First-principles data

Formula	Symmetry	Case	Functional	Remark	Result
Ti5Ir3	P4/mmm	-	MACE-MPA-0 (machine-learned potential)	-	stiffness matrix element C44 90.09 GPa; Poisson's ratio νH in the Hill approximation 0.348
LaNb2Ru3	P4/mmm	-	r2SCAN+SOC	-	calculated band gap 0.00 eV
AgYbSb	#216	-	rMS-RPBEl	doubtful: the gap is so narrow that the bands may be crossed or inverted; 4f levels left out	calculated band gap 0.11 eV
FeSeS	#31	-	PET-OMat-S (machine-learned potential)	-	average volume per atom 15.1 Å³ per atom
Al2InTi3	#123	-	DFT (LDA)	-	density of states N(E) averaged over approximately EF ± 0.2 eV 0.851 states/eV per atom
GaAlNP	R3m	-	MACE-MPA-0 (machine-learned potential)	-	average volume per atom 15.9 Å³ per atom
half-Heusler PtScSb	#216	under biaxial strain of -1% in the (110) plane	PET-MAD-S 1.6 (machine-learned potential)	-	average volume per atom 21.1 Å³ per atom
Au5Co	#65	-	DFT (r2SCAN)	not the ground state	E_form 0.07 eV per atom